First-principles data

PBEsol ΔSCF on r2SCAN+rVV10 geometries run on chlorinated monoclinic HfO2(-111), with 2.3 terminal Cl and 6.9 bridging Cl per nm², surface Hf atom (bonded to 4 O and 3 Cl; 2.1 Å below the surface's top heavy atom; one of 3 alike) (remark: its lab check passed, but had no case like this; less sure for a transition metal in a compound) finished: Hf 4f7/2 core-level shift with respect to the substrate line = 0.14 eV